Al₃Be₆MgCa₂P₉ (P6₃, no. 173) | diffusion Monte Carlo on cohesion (with LDA's fixed nodes, against r2SCAN) | change in cohesive energy on going from DFT to diffusion QMC -0.19 eV/atom
Ga₃Pd₄Mn₅ (P4/mmm, no. 123) | DFT (r2SCAN) | shear elastic modulus 56 GPa | elastic modulus (E) 145 GPa
ScSbSe₂ (P2₁/m, no. 11) | r2SCAN+rVV10 | volume 27.9 Å³ per atom
Gd2Ru2O7 (Fd-3m) | hybrid DFT (HSE06) | calculated minimum direct energy gap 1.77 eV
Ir₂Sc₂B (Pmc2₁, no. 26) | DFT (r2SCAN) | calculated energy band gap 0.00 eV
delta-dinickel silicide | DFT (r2SCAN) | magnetic moment 0.00 Bohr magnetons per atom
WMgN₂ (P2₁/m, no. 11) | DFT (r2SCAN) | volume 10.0 Å³ per atom
NiSi₂O₅ (P2/c, no. 13) | r2SCAN+U | largest local moment 1.70 μ_B | magnetization 0.00 T | energy of the lowest non-ferromagnetic order relative to the ferromagnetic state -1 meV per magnetic atom
YPd15Sn4 (P4/mmm) | derived from VASP (r2SCAN) and from the RPA on formation and cohesion (on r2SCAN's orbitals) | RPA formation energy minus that of the density functional -0.08 eV/atom
cobalt monosilicide (CoSi) (Pnma, no. 62), (011) face | DFT (r2SCAN) | specific surface energy 2.11 J/m2
kagome SnCo | DFT (r2SCAN) | magnetic moment 0.00 Bohr magnetons per atom
OsTi₁₀La₁₃O₄₂ (R3, no. 146) | r2SCAN+U | shear elastic modulus 80 GPa | elastic modulus (E) 207 GPa